{"compound": "V_As near the Al₀.₂₅Ga₀.₇₅As/GaAs(001) interface, with the Al₀.₂₅Ga₀.₇₅As pseudomorphic", "system": "at a depth of 2.1 Å in the Al₀.₂₅Ga₀.₇₅As from interface 1, with 1 Al + 3 Ga as nearest neighbors", "method": "hybrid DFT (HSE06)", "remark": "one site in one model; a metastable level; this method missed its lab check", "thermodynamic charge-state transition energy (+1/0) from the valence band top of Al₀.₂₅Ga₀.₇₅As [eV]": 0.81, "CTL (+1/0) depth below the Al₀.₂₅Ga₀.₇₅As CBM [eV]": 0.76}